Calculated properties

orthorhombic intermetallic CuAuIn (space group Imma, orthorhombic) / DFT (r2SCAN) / DOS within ~0.2 eV of E_F: 0.252 states/eV per atom
cubic intermetallic TiTaNbRh (space group F-43m, cubic), keeping the TiTaMoRh lattice / hybrid DFT (HSE06) / DOS within ~0.2 eV of E_F: 0.794 states/eV per atom
cubic intermetallic MgAuIn (space group F-43m, cubic) / DFT (LDA) / DOS within ~0.2 eV of E_F: 0.380 states/eV per atom / mean magnitude of the group velocity on the Fermi surface: 10.95 10⁵ m/s / Hill-averaged shear modulus G_H: 23.10 GPa / Hill Young's modulus E_H: 63.25 GPa / elastic modulus C11: 109.2 GPa / elastic modulus C12: 66.05 GPa
cubic intermetallic WNb (space group Fd-3m, cubic), keeping the TaNb lattice / DFT (r2SCAN) / DOS within ~0.2 eV of E_F: 0.795 states/eV per atom / mean magnitude of the group velocity on the Fermi surface: 6.111 10⁵ m/s / isotropically averaged Drude plasma energy: 7.368 eV / direction-averaged ρλ: 6.834 10⁻¹⁶ Ω m²
tetragonal strontium nickel tin nitride SrNiSnN (space group P4/nmm, tetragonal) / OFR2 (remark: doubtful) / DOS within ~0.2 eV of E_F: 0.270 states/eV per atom
tetragonal yttrium hafnium niobium germanide YHfNb2Ge2 (space group P4mm, tetragonal) / hybrid DFT (HSE06) / DOS within ~0.2 eV of E_F: 0.536 states/eV per atom
orthorhombic intermetallic Ta6NiPt3 (space group Amm2, orthorhombic) / optB88-vdW / DOS within ~0.2 eV of E_F: 0.777 states/eV per atom
trigonal In3NAs2 (space group P3m1, trigonal), -2% isotropic strain within the (10-10) plane / hybrid DFT (HSE06) / DOS within ~0.2 eV of E_F: 0.062 states/eV per atom / energy relative to the unstrained structure: 6.768 meV atom⁻¹ / average in-plane stress (tensile positive): -2.362 GPa
cubic intermetallic Rh3Ir (space group Pm-3m, cubic), under uniaxial strain of +3% in the [001] direction / DFT (PBEsol) / DOS within ~0.2 eV of E_F: 1.275 states/eV per atom / mean magnitude of the group velocity on the Fermi surface: 5.033 10⁵ m/s / energy relative to the unstrained structure: 14.21 meV atom⁻¹ / σ_uniaxial (tensile > 0): 11.06 GPa
cubic intermetallic Co2MnIn (space group Fm-3m, cubic) / DFT (r2SCAN) / DOS within ~0.2 eV of E_F: 0.991 states/eV per atom / mean magnitude of the group velocity on the Fermi surface: 3.013 10⁵ m/s / degree of spin polarisation around E_F: -57.12 % / highest spin magnetic moment among all atomic sites: 3.496 Bohr magnetons
cubic intermetallic YTaAl4 (space group F-43m, cubic), keeping the ScTaAl4 lattice / BEEF-vdW / DOS within ~0.2 eV of E_F: 0.305 states/eV per atom
V2S3 (space group R-3c), at 6 GPa / DFT (LDA) / DOS within ~0.2 eV of E_F: 0.515 states/eV per atom